Simulation summary

Calculations on the reaction O-H* + Hf(NMe2)4 → O-Hf(NMe2)3* + HNMe2 (Hf(NMe2)4 = tetrakis(dimethylamido)hafnium) at a full inhibitor layer of acetic acid (bound by AcOH + OH* → C2H3O2* + H2O; 0.7 per nm²) on methylated amorphous SiO$_{2}$ with 2.8 Si-CH$_{3}$/nm² and 1.4 OH/nm² (model of SiOCH) (1.45 nm² surface unit cell) with ωB97M-V//r²SCAN+rVV10 (remark: not checked against measurements; one patch of a glass that a learned potential made; the slab may have a lower form; the top may be a constrained point on the way into the layer) yield an apparent barrier (transition state vs. separated reactants) of -0.32 eV. With rev-vdW-DF2//r²SCAN+rVV10, we obtain for the reaction Mo(NtBu)2(NMe2)2 → Mo(NtBu)(NMe2)2* + NtBu* (Mo(NtBu)2(NMe2)2 = bis(tert-butylimido)bis(dimethylamido)molybdenum) at a full inhibitor layer of butanal (bound by butanal → C4H7O* + ½ H2; 4.0 per nm²) on bare W(110) (1.48 nm² cell) (remark: not checked against measurements; from a constrained structure, not a true saddle; its electronic state is in doubt) an apparent barrier (transition state vs. separated reactants) of 6.29 eV, an activation barrier relative to the adsorbed state of 6.85 eV and a ΔE$_{TS}$ = E$_{TS}$(with inhibitor) − E$_{TS}$(without inhibitor), best site on each surface of 10.75 eV. Calculations on the reaction Hf(MeCp)2Me2 → Hf(MeCp)2Me* + Me* (Hf(MeCp)2Me2 = dimethylbis(methylcyclopentadienyl)hafnium) on a-Al$_{2}$O$_{3}$ (7.2 OH/nm²) (2.22 nm² surface unit cell) with r²SCAN+rVV10 (remark: this method missed its lab check on barriers; a lower path may exist; one patch of a glass that a learned potential made; the slab has a lower form) yield an apparent barrier (transition state vs. separated reactants) of -0.04 eV. Calculations on the reaction [C7H5O]* + HfCl4 → Cl* + [C7H5O]HfCl3* at a full inhibitor layer of benzaldehyde (bound by benzaldehyde → C7H5O* + ½ H2; 2.5 per nm²) on clean ruthenium (0001) surface (1.57 nm² surface unit cell) with optB88-vdW//r²SCAN+rVV10 (remark: not checked against measurements; an unconfirmed saddle) yield an apparent barrier (transition state vs. separated reactants) of -0.16 eV and an activation barrier relative to the adsorbed state of 1.06 eV. With ωB97M-V//r²SCAN+rVV10, we obtain for the reaction O-H* + Ru(tmm)(CO)3 → O-Ru(CO)3(tmm·H)* (Ru(tmm)(CO)3 = tricarbonyl(trimethylenemethane)ruthenium) at a full inhibitor layer of acetic acid (bound by AcOH + OH* → C2H3O2* + H2O; 6.7 per nm²), less one molecule per cell, on a-HfO$_{2}$ (6.7 OH/nm²) (1.19 nm² surface unit cell) (remark: not checked against measurements; a surface atom is drawn up, over an unknown barrier; an unconfirmed saddle; one patch of a glass that a learned potential made) an apparent barrier (transition state vs. separated reactants) of 1.07 eV, an activation barrier relative to the adsorbed state of 1.63 eV and a ΔE$_{TS}$ = E$_{TS}$(with inhibitor) − E$_{TS}$(without inhibitor), best site on each surface of 0.52 eV. With rev-vdW-DF2//r²SCAN+rVV10, we obtain for the reaction RuO4 → RuO4* (in which the surface's Si-N bond parts) at a full inhibitor layer of 2,2,6,6-tetramethyl-3,5-heptanedione (enol) (bound by Hthd + NH2* → C11H19O2* + NH3; 1.7 per nm²) on a-Si$_{3}$N$_{4}$ with 4.3 NH$_{2}$/nm² and 4.3 NH/nm² (1.16 nm² surface unit cell) (remark: not checked against measurements; a structure isn't fully relaxed; from a constrained structure, not a true saddle; its edge-sharing tetrahedra may be unusually reactive; its electronic state is in doubt; one patch of a glass that a learned potential made; other bonds change too; the slab has a lower form) an apparent barrier (transition state vs. separated reactants) of 3.33 eV, an activation barrier relative to the adsorbed state of 3.83 eV and a ΔE$_{TS}$ = E$_{TS}$(with inhibitor) − E$_{TS}$(without inhibitor), best site on each surface of 3.01 eV. Calculations on the reaction Ru(EtCp)2 → Ru(EtCp)* + EtCp* (Ru(EtCp)2 = bis(ethylcyclopentadienyl)ruthenium) at a full inhibitor layer of butanethiol (bound by BuSH → C4H9S* + ½ H2; 6.1 per nm²) on clean copper (111) surface (1.48 nm² surface unit cell) with optB88-vdW//r²SCAN+rVV10 (remark: not checked against measurements; a surface atom is drawn up, over an unknown barrier; from a constrained structure, not a true saddle; its electronic state is in doubt) yield an apparent barrier (transition state vs. separated reactants) of 3.76 eV, an activation barrier relative to the adsorbed state of 4.40 eV and a ΔE$_{TS}$ = E$_{TS}$(with inhibitor) − E$_{TS}$(without inhibitor), best site on each surface of 3.98 eV.